Computed values

We ran r2SCAN on tetragonal AgCd₂AlS₄ in I4̄2m and found that its enthalpy of formation is -0.87 eV atom⁻¹.
We ran r²SCAN+rVV10 on orthorhombic K₂SnP₂ in Ibam and found that its enthalpy of formation is -0.47 eV atom⁻¹.
When orthorhombic LaAl in Cmcm is calculated with r2SCAN, the enthalpy of formation is -0.47 eV atom⁻¹.
When La4Ge2I3 in P-3m1 is calculated with r²SCAN+rVV10, the enthalpy of formation is -1.41 eV atom⁻¹.